DFT results

formula  system  theory  remark  result
CHNH dissociation into CH and NH on the Ni-terminated (100) surface of δ-Ni2Si (lattice axes b < a < c)  -  rev-vdW-DF2  this method missed its lab check  barrier height from the adsorbed reactant to the transition state 1.45 eV
the reaction cyclo[C(CH2CH3)(SiCl3)CHCHCHCH]* → cyclo[C(CH2CH3)(SiCl2)CHCHCHCH]* + Cl* on Ni/Si-terminated NiSi(111)  -  r²SCAN+rVV10//rev-vdW-DF2  the same calculation in rev-vdW-DF2 missed its lab check  barrier height from the adsorbed reactant to the transition state 1.43 eV; transition-state energy relative to the gas-phase reactant -0.65 eV
Cu(CH3C(O)CHC(CH2)O)(P(CH3)3)* → Cu(P(CH3)3)* + CH3C(O)CHC(CH2)O* on the Cu(111) surface  -  RPBE//rev-vdW-DF2  -  barrier height from the adsorbed reactant to the transition state 0.44 eV
Co(CH3)Cl(ads) → CoCl(ads) + CH3(ads) on mixed-terminated (Al/Co) CoAl(110)  -  RPBE//rev-vdW-DF2  the top lies below the separated reactants or products  barrier height from the adsorbed reactant to the transition state -0.16 eV
Cl abstraction from adsorbed SiClOC(CH3)(CHC(CH3)(O)), giving SiOC(CH3)(CHC(CH3)(O))* + Cl*, on Si-terminated NiSi2(111)  -  rev-vdW-DF2  this method missed its lab check  barrier height from the adsorbed reactant to the transition state 0.68 eV
elementary step Ta(CH3O)5* + * → Ta(CH3O)4* + CH3O* on Si-terminated TaSi2(10-12)  -  RPBE//rev-vdW-DF2  the reactant is unbound in this method, so this means little  barrier height from the adsorbed reactant to the transition state 0.03 eV
H atom transfer from adsorbed CH3C(CH2)NCCH3 to the Al-terminated θ-CuAl2(001) surface, leaving CH3CNC(CH2)CH2*  -  RPBE//rev-vdW-DF2  -  barrier height from the adsorbed reactant to the transition state 1.32 eV
MoO(NH)Cl4* → MoOCl4* + NH* on the Mo/N-terminated β-Mo2N(001) surface  -  r²SCAN+rVV10//rev-vdW-DF2  the same calculation in rev-vdW-DF2 missed its lab check  barrier height from the adsorbed reactant to the transition state 0.46 eV
CCHCHCCCHCC* → CCHCHCCCHC* + C* on Ir(211)  -  RPBE//rev-vdW-DF2  -  barrier height from the adsorbed reactant to the transition state 1.36 eV
HBr* dissociation to Br* and H* on the Si-terminated (112) surface of tetragonal WSi2  -  optB88-vdW//rev-vdW-DF2  the same calculation in rev-vdW-DF2 missed its lab check  barrier height from the adsorbed reactant to the transition state 0.01 eV; transition-state energy relative to the gas-phase reactant -0.33 eV
the reaction SiHBr2* → SiBr2* + H* on Mo(111)  -  RPBE//rev-vdW-DF2  the path may rise further; only an estimate, as no saddle converged; further bonds break past the saddle  barrier height from the adsorbed reactant to the transition state 0.26 eV
surface reaction SiH(CH3)2_ads → Si(CH3)2_ads + H_ads on single-crystal W(110)  -  RPBE//rev-vdW-DF2  -  barrier height from the adsorbed reactant to the transition state 0.17 eV
SiCl2I(ads) → SiCl2(ads) + I(ads) on CoSi(100) with mixed Co/Si termination  -  rev-vdW-DF2  this method missed its lab check  barrier height from the adsorbed reactant to the transition state 0.14 eV
dissociation of adsorbed CH3Br into CH3* and Br* on Si-terminated t-MoSi2(112) (tetragonal)  -  optB88-vdW//rev-vdW-DF2  the same calculation in rev-vdW-DF2 missed its lab check  barrier height from the adsorbed reactant to the transition state 0.50 eV; transition-state energy relative to the gas-phase reactant 0.03 eV
AlCl3I(ads) → AlCl2I(ads) + Cl(ads) on Al-terminated γ-TiAl(110)  -  optB88-vdW//rev-vdW-DF2  the same calculation in rev-vdW-DF2 missed its lab check; only an estimate, as no saddle converged  barrier height from the adsorbed reactant to the transition state 0.69 eV
the reaction CH3NH* → CH3N* + H* on Si-terminated TiSi(210) (axes b < c < a)  -  r²SCAN+rVV10//rev-vdW-DF2  the same calculation in rev-vdW-DF2 missed its lab check  barrier height from the adsorbed reactant to the transition state 0.86 eV
H transfer from adsorbed SiH2OC(CH3)(CHC(CH3)(O)) to the Si-terminated IrSi(011) surface (lattice constants b < a < c) to give SiHOC(CH3)(CHC(CH3)(O))* and H*  -  r²SCAN+rVV10//rev-vdW-DF2  the same calculation in rev-vdW-DF2 missed its lab check  barrier height from the adsorbed reactant to the transition state 0.21 eV
loss of one H atom from a ligand of adsorbed Ru(acac)2 yielding Ru(CH3C(O)CHC(CH2)O)(acac)* and H* on Ru(10-15)  acac: acetylacetonate  r²SCAN+rVV10//rev-vdW-DF2  the same calculation in rev-vdW-DF2 missed its lab check  barrier height from the adsorbed reactant to the transition state 0.29 eV
reaction SiCl2* → SiCl* + Cl* on Si-terminated ZrSi2(021) (axes c < a < b)  -  optB88-vdW//rev-vdW-DF2  the same calculation in rev-vdW-DF2 missed its lab check; the saddle is mainly another motion than the bond's breaking  barrier height from the adsorbed reactant to the transition state 0.26 eV; transition-state energy relative to the gas-phase reactant -2.01 eV
surface reaction Co(PF3)2_ads → Co(PF3)_ads + PF3_ads on CoSi2(111), Si termination  -  optB88-vdW//rev-vdW-DF2  the same calculation in rev-vdW-DF2 missed its lab check  barrier height from the adsorbed reactant to the transition state 0.81 eV
CH3C(C)CH3(ads) → CH3C(C)CH2(ads) + H(ads) on NiAl(110) with mixed Al/Ni termination  -  rev-vdW-DF2  this method missed its lab check; the surface itself rearranges  barrier height from the adsorbed reactant to the transition state 1.14 eV
reaction Al(EtCp)Cl* → Al(EtCp)* + Cl* on Al/Ir-terminated IrAl(110)  -  RPBE//rev-vdW-DF2  -  barrier height from the adsorbed reactant to the transition state 1.52 eV
the reaction CH3CCC(CH3)O* → CH3CCCCH3* + O* on Al/Rh-terminated RhAl(110)  -  optB88-vdW//rev-vdW-DF2  the same calculation in rev-vdW-DF2 missed its lab check  barrier height from the adsorbed reactant to the transition state 0.99 eV; transition-state energy relative to the gas-phase reactant -1.77 eV
the reaction Rh(acac)(CO)2* → Rh(CO)2* + acac* on Rh(211)  acac: acetylacetonate  r²SCAN+rVV10//rev-vdW-DF2  the same calculation in rev-vdW-DF2 missed its lab check; the slab's lower magnetic state isn't used  barrier height from the adsorbed reactant to the transition state 0.34 eV; transition-state energy relative to the gas-phase reactant -4.43 eV
reaction Ta((CH3)3CN)(NH3)* → Ta((CH3)3CN)* + NH3* on N-terminated ε-TaN(10-11)  -  r²SCAN+rVV10//rev-vdW-DF2  the same calculation in rev-vdW-DF2 missed its lab check; the barrier may be too low, as DFT didn't follow the whole path  barrier height from the adsorbed reactant to the transition state 0.84 eV
reaction Hf(N(CH3)2)2N* → Hf(N(CH3)2)2* + N* on Hf/N-terminated HfN(100)  -  optB88-vdW//rev-vdW-DF2  the same calculation in rev-vdW-DF2 missed its lab check; the program warned about an electronic state  barrier height from the adsorbed reactant to the transition state 3.09 eV
elementary step C2H4* + * → CH2CH* + H* on Mo5Si3(110) with Si termination  -  r²SCAN+rVV10//rev-vdW-DF2  the same calculation in rev-vdW-DF2 missed its lab check  barrier height from the adsorbed reactant to the transition state 0.80 eV; transition-state energy relative to the gas-phase reactant -0.81 eV
surface reaction CH2C(CH)OH_ads → CH2C(CH)O_ads + H_ads on single-crystal Pt(111)  -  r²SCAN+rVV10//rev-vdW-DF2  the same calculation in rev-vdW-DF2 missed its lab check  barrier height from the adsorbed reactant to the transition state 0.88 eV
surface reaction HCOOH_ads → COOH_ads + H_ads on single-crystal Co(0001)  -  RPBE//rev-vdW-DF2  the barrier may be far too high, as the path may not begin at the reactant's lowest pose  barrier height from the adsorbed reactant to the transition state 0.71 eV; transition-state energy relative to the gas-phase reactant 0.67 eV
dissociation of adsorbed B2 into 2 B adatoms on the Al-terminated RuAl(100) surface  -  r²SCAN+rVV10//rev-vdW-DF2  the same calculation in rev-vdW-DF2 missed its lab check; the saddle has no imaginary mode on a rigid slab; the top lies below the separated reactants or products  barrier height from the adsorbed reactant to the transition state 1.43 eV
reaction Pt(Cp)* → Pt(cyclo[CCHCHCHCH])* + H* on Si-terminated PtSi(011) (axes b < a < c)  -  RPBE//rev-vdW-DF2  the barrier may be too low, as DFT didn't follow the whole path  barrier height from the adsorbed reactant to the transition state 0.82 eV
reaction TiCp(NH)Cl2* → TiCpNCl2* + H* on N/Ti-terminated TiN(100)  -  optB88-vdW//rev-vdW-DF2  the same calculation in rev-vdW-DF2 missed its lab check  barrier height from the adsorbed reactant to the transition state 1.10 eV